LDA gives Ti2Cr2C3 (C2/m) a theoretical bandgap of 0.00 eV.
r2SCAN0 predicts that beta-cristobalite SiO2 (I-42d) has a theoretical bandgap of 8.66 eV. In the lab, SiO2 (phase not stated) shows a band gap of 9.0 eV (indirect).
PBEsol+SOC predicts that tetragonal Al$_2$ZnCr (I-4m2) (constrained to the WZnAl$_2$ lattice) has a theoretical bandgap of 0.00 eV.
PBEsol predicts that rhombohedral Cu$_3$IrMg$_2$ (R-3m) has a theoretical bandgap of 0.00 eV.
PBEsol predicts that hexagonal Sc$_2$NaRbS$_4$ (P-6m2) has a theoretical bandgap of 1.60 eV.
optB88-vdW gives tetragonal LaLiOS (P4/nmm) a theoretical bandgap of 3.24 eV.
PBEsol predicts that L12 Au$_3$Pt (Pm-3m) has a theoretical bandgap of 0.00 eV.
HSE06 predicts that Mo3WN4 (P-6m2) (+0.8% uniaxial strain along [11-20]) has a theoretical bandgap of 0.00 eV.
r2SCAN-L gives KCoO2 (P4/nmm) (remark: not the ground state) a theoretical bandgap of 0.33 eV.
LDA predicts that AuZn5 (P-62m) (at 5 GPa) has a theoretical bandgap of 0.00 eV.
r2SCAN+rVV10 gives orthorhombic GeNb$_3$C$_3$Sn (Pmm2) (+1% isotropic strain within the (001) plane) a theoretical bandgap of 0.00 eV.
SCAN0 gives tetragonal AlGa$_2$Sb$_3$ (I-4m2) a theoretical bandgap of 1.56 eV.